DFT results

Va_Zr^{0} (site 2 of 2) in ZrCuAl (P-6m2) (36-atom supercell, referenced to the pure elements) was studied in PET-MAD-S 1.6 (machine-learned potential), where its formation energy E_f equals 2.94 eV.
an Au4CuGa(010) slab (Cmmm) (16.3 Å slab) was studied in DFT (PBEsol), where its surface formation energy equals 0.96 J/m².
Within DFT (PBEsol), Ba4Sr4Ge4AsSe15 (Cm) (remark: doubtful) is found to have a largest on-site spin moment of 0.151 Bohr magnetons.
a PbBiO2Cl(110) slab (Cmcm) (10.2 Å slab) was studied in DFT-LDA, where its E_vac − E_VBM equals 5.56 eV.
Within DFT-LDA, Ir_Mg in LiNbO3-type magnesium titanate (R3c) (1-in-8 replacement) (remark: doubtful: it includes the strain energy of another functional's geometry) is found to have a ΔE_sub of 6.84 eV.
Within DFT (r2SCAN), a Ni5Cu6(100) slab (C2/m) (12.2 Å slab) is found to have a surface formation energy of 2.51 J/m².
Ti_Mo (site 1 of 5) in TaWMo5 (I4mm) (1-in-25 replacement) was studied in r2SCAN+D3(BJ), where its ΔE_sub equals 0.09 eV.
A neutral S vacancy in Ga3S4 (I41/amd) (28-atom cell) was studied in DFT (PBEsol), where its average outward relaxation of the first-neighbor shell around the defect equals -0.359 Å and its maximum atomic displacement in the host lattice equals 1.194 Å.
A 2D form of Hf2Sn2PtSe10 (Cm) (number of layers: 1) was studied in DFT (r2SCAN), where its electron affinity (EA) equals 4.86 eV.
Within hybrid DFT (HSE06), MgCd5S6 (R3) is found to have a calculated largest gap near E_F of 2.518 eV and a calculated HOMO-LUMO gap of 2.518 eV.
Ba2SnGe (P21/m) was studied in DFT (r2SCAN), where its unit cell dimension a equals 6.727 Å, its unit-cell edge length b equals 4.509 Å and its c equals 10.00 Å.
Within hybrid DFT (HSE06), a SbVO4(001) slab (P21/c) (5.2 Å slab) (remark: not the ground state) is found to have a magnetization M of 0.00 Bohr magnetons per atom.